Task: estimate the HSE06 + SOC result for the interface of Si₀.₈₇₅Sn₀.₁₂₅ with Si₀.₂₁₈₇₅Ge₀.₇₈₁₂₅, (001) orientation, at the in-plane lattice constant of Ge.
Answer: theoretical band gap Eg of the second layer 0.813 eV

Task: estimate the DFT (r2SCAN) result for Tc3Ti on amorphous ZrO2 (remark: a learned potential made the glass; this method failed a lab check: effective work function on HfO₂).
Answer: WF_eff 4.08 eV

Task: estimate the r2SCAN+rVV10 result for I4/mcm CuAl2(211) on Fm-3m Cu(110), fit 4.
Answer: work of interfacial separation 3.07 J m-2, minimum distance across the interface d_min 2.30 angstrom and contact potential Vc -0.295 eV

Q: What does r2SCAN+rVV10 with HSE06 band edges give for Fe(110) bonded to baddeleyite-type ZrO₂(111)?
A: The n-SBH is 1.15 eV.